DFT results

[DFT (PBEsol)] rhombohedral ordered Mg0.5Zn0.5HfO3 (R3): mass per unit volume = 7.876 g/cc, mean NN distance = 2.031 angstrom, lattice parameter a = 5.311 angstrom, lattice parameter c = 14.05 angstrom, mean distance between the hafnium site and the 6 closest atoms = 2.092 angstrom
[GW (G0W0@PBE)] BaTiO3 (Amm2), +1% biaxial strain in the (010) plane: calculated bandgap energy = 3.8 eV; vs observed: unstrained BaTiO3 (P4mm): band gap = 3.4 eV
[DFT (PBEsol)] trigonal Zr4Al2CN (P-3m1): N(E) within ~0.2 eV of EF = 0.365 states/eV per atom
[DFT (PBEsol)] trigonal Au7GeSi (P3m1): N(E) within ~0.2 eV of EF = 0.326 states/eV per atom
[DFT (PBEsol)] CuMn2AsSe4 (Cm), +2% biaxial strain in the (001) plane: largest local magnetic moment (spin contribution) = 3.913 Bohr magnetons, E(ε) − E(0) = 3.159 meV/atom, average in-plane stress (tensile positive) = 1.187 GPa
[DFT-LDA] monoclinic ordered In0.75Ga0.25P (Cm), under biaxial strain of -1.5% in the (001) plane (remark: doubtful: the gap is so narrow that the bands may be inverted): hole conductivity effective mass (directional harmonic mean) = 0.094 m_0
[DFT (PBE)] AlPN2, 2D sheet, strained +1.6% along both in-plane axes: ionization potential (IP) = 5.8 eV
[GLLB-SC] Sc2InGaSe6 (R3), -1% biaxial strain in the (0001) plane: calculated minimum vertical band gap = 1.215 eV
[DFT-LDA] hexagonal Zr2TiC (P6_3/mmc), under biaxial strain of +1.6% in the (0001) plane: N(E) within ~0.2 eV of EF = 0.643 states/eV per atom
[PET-OMat-S (machine-learned potential)] La2NiZnSb4 (P-4m2): lowest ω_opt(Γ) (< 0 if imaginary) = -36.69 cm^-1
[SevenNet-0 (machine-learned potential)] TaMoS2Se2, 2D sheet: E_f = -0.9 eV per atom
[DFT (PBEsol)] monoclinic Co2PtIrSi4 (Pm), constrained to the Co2PtNiSi4 lattice: calculated bandgap energy = 0.0 eV